First-principles data

DFT (LDA) predicts that a (110) film of SnPbS2 (about 12 Å thick ({100} on the underlying cubic axes), with Hg for the outermost Pb) has a work function φ of 5.14 eV.